Calculated properties

| crystal | space group | method | result |
|---|---|---|---|
| NiCuAl2 | P4/mmm | DFT-r2SCAN | volume 12.3 Å³ per atom |
| TiRhAl2 | P4/mmm | DFT-PBEsol | Debye temperature from elastic constants 469.9 K |